Computed values

clean cubic TaN(100) in a distorted geometry, surface Ta atom (bonded to 5 N, and to O of the adsorbate; level with the adsorbate-free surface's top heavy atom) beside intact adsorbed NO, θ = 0.65 nm⁻²
functional: r2SCAN ΔSCF on r2SCAN+rVV10 geometries
remark: its lab check passed, but had no case like this; the thin slab distorts; the surface is metastable, as it has a lower form; the slab is probably too thin, so it may be 0.4 eV off; a bond of the surface opens
core-level Ta 4f7/2 binding-energy shift (relative to the substrate's own line): 0.43 eV
initial-state part of the Ta 4f7/2 shift (relative to the substrate's own line): 0.17 eV
final-state (screening) part of the Ta 4f7/2 shift (relative to the substrate's own line): 0.26 eV